First-principles data

ScAl (Pm-3m, #221), vacancy-mediated migration of Pt, Al sublattice, paired with V_Al, rich limits at the elemental references or the onset of spontaneous vacancy formation, other compounds not considered by PBEsol on r2SCAN geometries (remark: the same calculation in r2SCAN missed its lab check; the whole cell distorts, so it may depend on the cell's size; an upper bound; diffusion in real samples may be far faster) -> activation energy of diffusion with equilibrium vacancies, Sc-rich 2.93 eV, activation energy of diffusion with equilibrium vacancies, Al-rich 3.86 eV
Ti2CN (I41/amd, #141), vacancy-mediated migration of Na, ordered-alloy cell, substitutional defect at Ti as a complex with a Ti monovacancy by RPBE on r2SCAN geometries (remark: the same calculation in r2SCAN missed its lab check; diffusion in real samples may be far faster) -> activation energy of diffusion with equilibrium vacancies, referenced to bulk Ti 9.16 eV
MoC (P-6m2), K migration by the vacancy mechanism, on Mo's site, paired with a vacancy of Mo, rich limits set by the pure elements or spontaneous vacancies, ignoring other compounds by DFT-r2SCAN (remark: this method missed its lab check; diffusion in real samples may be far faster) -> activation energy of diffusion with equilibrium vacancies, Mo-rich 7.45 eV, activation energy of diffusion with equilibrium vacancies, C-rich 7.02 eV
rhodium aluminide (Pm-3m, #221), vacancy-mediated migration of Sn, Sn_Rh + V_Rh start, lowest-energy pair with Sn on the Al site, rich limits from the elemental phases or spontaneous vacancy formation, competing phases ignored by PBEsol on r2SCAN geometries (remark: the same calculation in r2SCAN missed its lab check; may not be converged with the cell's size; an upper bound; diffusion in real samples may be far faster) -> activation energy of diffusion with equilibrium vacancies, Rh-rich 4.99 eV, activation energy of diffusion with equilibrium vacancies, Al-rich 3.05 eV
Ta2AlC (P63/mmc, #194), vacancy-mediated migration of Os, on the Al sublattice, in a pair with one Al vacancy by DFT-r2SCAN (remark: this method missed its lab check; diffusion in real samples may be far faster) -> activation energy of diffusion with equilibrium vacancies, referenced to bulk Al 4.06 eV
Hf (P63/mmc), Cd migration by the vacancy mechanism, on Hf's site, paired with a vacancy of Hf by PBEsol on r2SCAN geometries (remark: the same calculation in r2SCAN missed its lab check on differences between solutes) -> activation energy of diffusion with equilibrium vacancies 3.24 eV, activation energy of diffusion at a fixed vacancy concentration 0.89 eV
hafnium diboride (P6/mmm, #191), vacancy-mediated migration of Ti, Hf sublattice, paired with V_Hf, rich limits at the elemental references or the onset of spontaneous vacancy formation, other compounds not considered by optB86b-vdW on r2SCAN geometries (remark: the same calculation in r2SCAN missed its lab check; may not be converged with the cell's size; diffusion in real samples may be far faster) -> activation energy of diffusion with equilibrium vacancies, Hf-rich 10.94 eV, activation energy of diffusion with equilibrium vacancies, B-rich 7.82 eV
osmium (P63/mmc, #194), vacancy-mediated migration of Sn, on the Os sublattice, in a pair with one Os vacancy by RPBE on r2SCAN geometries (remark: the same calculation in r2SCAN missed its lab check on differences between solutes) -> activation energy of diffusion with equilibrium vacancies 5.42 eV, activation energy of diffusion at a fixed vacancy concentration 2.35 eV